Calculations on the ligand transfer F* + TiCl4 → Cl* + TiFCl3, which hands Cl to a top Sc atom (originally bonded to 5 F) on five-coordinate site of ScF3(100) (surface area of 1.62 nm² per cell) with HSE06-D3(BJ)//r2SCAN+rVV10 (remark: r2SCAN+rVV10 missed its lab check on barriers; a higher saddle may lie on the way; a lower path may exist) yield an energy barrier from the adsorbed state of 0.73 eV, a TS energy relative to separated reactants of -0.87 eV and an activation energy of the reverse reaction, measured from the adsorbed products of 0.03 eV.
With HSE06-D3(BJ)//r2SCAN+rVV10 with a ωB97M-V cluster correction, we obtain for the etch step (*O)3Si(OH) + H2O(g) → (*O)2Si(OH)2 + *OH (H2O breaking the Si-O back bond) on α-SiO2 (cristobalite) (101) functionalized with 4.9 NH2 groups per nm² (simulation cell of 1.63 nm²) (remark: r2SCAN+rVV10 missed its lab check on barriers; a higher saddle may lie on the way; the surface is metastable, as it has a lower form) an activation energy E_a with respect to the adsorbed reactant state of 1.85 eV, a barrier height relative to the separated reactants of 1.33 eV and a reverse activation barrier of 1.34 eV.
Calculations on the reaction SiH2Br2(g) → SiH2Br* + Br* (dissociative adsorption; the two halves go to the two atoms of one dimer) at whichever two nearby dimer atoms give the lowest path (bare Si and bare Si) on bare Si(001)-2×1 surface (A = 2.36 nm² per surface cell) with RPBE//r2SCAN+rVV10 (remark: r2SCAN+rVV10 missed its lab check on barriers) yield an energy barrier measured from the adsorbed state of -0.13 eV and an overall activation energy, largest rise from any state to a later one of 0.19 eV.
With rev-vdW-DF2//r2SCAN+rVV10, we obtain for the reaction PH3(g) → PH2* + H* (dissociative adsorption; PH2 goes to the Ga atom and H to the As atom) at two top atoms that face each other across a trough (bare Ga and bare As) on clean (110)-oriented GaAs surface (A = 1.35 nm² per surface cell) (remark: r2SCAN+rVV10 missed its lab check on barriers) an energy barrier measured from the adsorbed state of 0.63 eV, a transition state energy with respect to the isolated reactants of -0.03 eV and a barrier for the reverse reaction of 0.13 eV.
Calculations on the etch step (*Ge)2(*GeH)Ge(OH) + HBr(g) → (*Ge)2(*GeH)GeBr + H2O(g) (HBr replacing OH) on (OH + H)/Ge(100)-(2×1) (one pair on each dimer, every OH on the same side of the row) (at the Ge that loses its 1.80 Å bond, starting from O at 1.80 Å and Ge at 2.44, 2.45, 2.52 Å, 1.28 nm² surface cell) with rev-vdW-DF2//r2SCAN+rVV10 (remark: r2SCAN+rVV10 missed its lab check on barriers; a higher saddle may lie on the way; a proton is already shared or passed in the adsorbed state; the saddle covers only a later part of the step) yield an activation energy E_a with respect to the adsorbed reactant state of 0.14 eV.
With r2SCAN+rVV10, we obtain for the etch step *W + *OH + HBr(g) → *W-Br + H2O(g) (HBr turning OH into H2O; once the site has reacted with 1 HBr) on bare monoclinic WO3(001) (1.08 nm² cell) (remark: not checked against measurements; no saddle was found) a reaction barrier with respect to the path's starting point of 0.00 eV.
Calculations on the reaction CH3* + H* → CH4(g) (recombinative desorption) at two bonded surface atoms (Ga-CH3 and N-H) on clean GaN(10-10) but for one In atom in the closest like top site not directly bonded to the site (A = 1.32 nm² per surface cell) with ωB97M-V//r2SCAN+rVV10 (remark: r2SCAN+rVV10 missed its lab check on barriers) yield an E_a of 2.62 eV and a reverse reaction barrier relative to the adsorbed product state of 1.15 eV.
With RPBE//r2SCAN+rVV10, we obtain for the reaction O-H* + SiH2(NEt2)2 → O-SiH2(NEt2)* + HNEt2 (first ligand exchange) on hydroxylated wurtzite ZnO (10-10) with terminal OH, bridging OH and H2O densities of 3.0, 3.0 and 3.0 nm⁻² respectively (A = 1.34 nm² per surface cell) (remark: r2SCAN+rVV10 missed its lab check on barriers; a higher saddle may lie on the way; a lower path may exist; crowded by its periodic images) an E_a, largest rise from a local minimum to a saddle point of 0.55 eV and a transition state energy with respect to the isolated reactants of 1.18 eV.
With r2SCAN+rVV10, we obtain for the reaction Si-C + CH3OH → Si-OCH3 + H-C of one molecule with one Si-C bond in a-SiBCN (8 at.% H, Si28B24N54C8H10 supercell) (average of 3 typical bonds) (remark: barely checked against measurements; the glass is a bond-switching model; this glass's gap and easiest reactions may be those of defects; probably about 0.2 eV too low, to judge by coupled cluster on molecules; many such bonds gave no path; at some sites the attacked bond doesn't fully break; at some sites it includes the molecule's move from another atom, where it may react more easily) a reaction barrier measured from the molecule's most stable state beside the bond of 4.22 eV.
With r2SCAN+rVV10, we obtain for the reaction PH3(g) → PH2* + H* (dissociative adsorption; PH2 goes to the Ga atom and H to the N atom) at two bonded surface atoms (bare Ga and bare N) on clean (110)-oriented GaAs surface (A = 1.35 nm² per surface cell) (remark: this method missed its lab check on barriers) an energy barrier measured from the adsorbed state of 0.98 eV, a transition state energy with respect to the isolated reactants of 0.14 eV and a barrier for the reverse reaction of 1.77 eV.
With rev-vdW-DF2//r2SCAN+rVV10, we obtain for the ligand transfer F* + HCOOH → HCOO* + HF, which hands HCOO to a top Hf atom (originally bonded to 6 F) on HfF4(100) (surface area of 1.52 nm² per cell) (remark: r2SCAN+rVV10 missed its lab check on barriers) an energy barrier from the adsorbed state of 1.21 eV, a TS energy relative to separated reactants of -0.24 eV and an activation energy of the reverse reaction, measured from the adsorbed products of 0.56 eV.
Calculations on the reaction In(CH3)3(g) → In(CH3)2* + CH3* (dissociative adsorption) at two atoms of one trimer (bare As and bare As) on (111)B-oriented InAs with a clean 2×2 surface (A = 1.92 nm² per surface cell) with rev-vdW-DF2//r2SCAN+rVV10 (remark: r2SCAN+rVV10 missed its lab check on barriers) yield an energy barrier measured from the adsorbed state of 1.04 eV, a transition state energy with respect to the isolated reactants of 0.48 eV and an overall activation energy, largest rise from any state to a later one of 1.04 eV.
Calculations on the reaction TiCl2* → TiCl* + Cl* (further dissociation; following TiCl4 → TiCl3* + Cl* and then TiCl3* → TiCl2* + Cl*; the grafted Ti is bonded to four Co of the surface) on bare Co(0001) (0.84 nm² cell) with RPBE//r2SCAN+rVV10 (remark: not checked against measurements) yield an E_a of 0.47 eV and a barrier for the reverse reaction of 0.07 eV.
Calculations on the etch step *Ga + *OH + HF(g) + HF(g) → *Ga-F + HF(g) + H2O(g) (HF turning OH into H2O, with a second HF as the proton's relay) on GaN(0001), with OH on three in four of the top Ga atoms and H2O on the rest (1.05 nm² cell) with rev-vdW-DF2//r2SCAN+rVV10 (remark: not checked against measurements; a higher saddle may lie on the way; the polar slab has an unscreened field; the saddle covers only a later part of the step; the saddle may be that of another motion; the surface is metastable, as it has a lower form) yield an E_act relative to an intermediate state of 0.46 eV, a TS energy relative to separated reactants of -1.02 eV and a highest overall barrier between any state and a later state, with the desorption step counted of 1.22 eV.
With r2SCAN+rVV10, we obtain for the reaction O-H* + Ge(NMe2)4 → O-Ge(NMe2)3* + HNMe2 (first ligand exchange) on hydroxylated α-Al2O3(0001) surface bearing 15.3 bridging OH per nm² (in-plane supercell area of 1.37 nm²) (remark: this method missed its lab check on barriers) a reaction barrier with respect to the adsorbed initial state of 1.83 eV, an E_TS relative to the separated reactants of 0.76 eV, a reverse barrier height measured from the adsorbed product state of 1.95 eV and an overall barrier height including desorption, max(E_j − E_i) over all states i and later states j of 1.83 eV.
Calculations on the reaction O-H* + Sn(iPr)(NMe2)3 → O-Sn(iPr)(NMe2)2* + HNMe2 (first ligand exchange) on β-phase Ga2O3(010) surface after hydroxylation, with areal densities of 5.8 nm⁻² for terminal OH and 5.8 nm⁻² for bridging OH (A = 1.37 nm² per surface cell) with rev-vdW-DF2//r2SCAN+rVV10 (remark: r2SCAN+rVV10 missed its lab check on barriers; a lower path may exist) yield an energy barrier measured from the adsorbed state of 0.12 eV, a transition state energy with respect to the isolated reactants of -1.15 eV, a reverse reaction barrier relative to the adsorbed product state of 0.42 eV and an energetic span δE, max(E_j − E_i) with state j after state i, desorption included of 0.33 eV.